DFT-r2SCAN predicts that YNbCoAu (space group Amm2) (+1.5% uniaxial strain along [001]) has an electronic density of states near the Fermi level (within about 0.2 eV) of 0.462 states/eV per atom, a mean Fermi velocity ⟨vF⟩ of 3.849 10⁵ m/s, an energy relative to the unstrained structure of 0.397 meV atom⁻¹ and a σ (uniaxial, tension positive) of 0.574 GPa.
LAK predicts that Bi₂Te₃ (space group R-3m, rhombohedral) (remark: doubtful: it includes the strain energy of another functional's geometry) has a formation energy of -0.10 eV per atom. In the lab, it shows a formation enthalpy of -0.16 eV/atom (298 K).